Computed values

compound  symmetry  theory  ⟨dNN⟩ (Zr site, 14-fold coordination) [angstrom]
Zr10PdPt  C2/m  r²SCAN  3.243